Computed values

orthorhombic KAlO2 (Pna2_1), temperature: 300
functional: Boltzmann equation in the hybrid HSE06
orientationally averaged κph at T = 300 K from the BTE with HSE06 force constants: 2.55 W/mK
phonon thermal conductivity κph in the direction where it is lowest, from the Boltzmann equation with HSE06 at 300 K: 2.34 W/mK
ratio of κL along the most conductive direction to that along the least conductive at 300 K (Boltzmann transport, HSE06): 1.16
mean frequency-normalised phonon linewidth at 300 K from HSE06 Boltzmann transport: 5.04 %
coherence (tunnelling) conductivity normalised to total κL at 300 K (HSE06 + BTE): 28.69 %

orthorhombic YCuO3 (Pnma), temperature: 300
functional: Boltzmann equation in the hybrid HSE06
orientationally averaged κph at T = 300 K from the BTE with HSE06 force constants: 8.52 W/mK
smallest principal value of the lattice thermal conductivity tensor at 300 K (HSE06): 5.23 W/mK
lattice thermal conductivity anisotropy κ_max/κ_min at 300 K (HSE06): 2.4
mean fractional phonon linewidth ⟨Γ/ω⟩ at T = 300 K from HSE06: 1.4 %
coherence (tunnelling) conductivity normalised to total κL at 300 K (HSE06 + BTE): 4.20 %

tetragonal Be5H2Se4 (I-4), temperature: 300, grain: 20
functional: Boltzmann equation in the hybrid HSE06
orientationally averaged κph at T = 300 K from the BTE with HSE06 force constants: 30.18 W/mK
phonon thermal conductivity κph in the direction where it is lowest, from the Boltzmann equation with HSE06 at 300 K: 29.80 W/mK
ratio of κL along the most conductive direction to that along the least conductive at 300 K (Boltzmann transport, HSE06): 1.02
mean frequency-normalised phonon linewidth at 300 K from HSE06 Boltzmann transport: 0.45 %
coherence (tunnelling) conductivity normalised to total κL at 300 K (HSE06 + BTE): 0.25 %
κl,avg (HSE06, T = 300 K, grain size 20 nm): 4.3 W/mK

tetragonal K2ZnV2O7 (P-42_1m), temperature: 300
functional: Boltzmann equation in the hybrid HSE06
orientationally averaged κph at T = 300 K from the BTE with HSE06 force constants: 0.95 W/mK
phonon thermal conductivity κph in the direction where it is lowest, from the Boltzmann equation with HSE06 at 300 K: 0.58 W/mK
ratio of κL along the most conductive direction to that along the least conductive at 300 K (Boltzmann transport, HSE06): 1.96
mean frequency-normalised phonon linewidth at 300 K from HSE06 Boltzmann transport: 6.00 %
coherence (tunnelling) conductivity normalised to total κL at 300 K (HSE06 + BTE): 38.81 %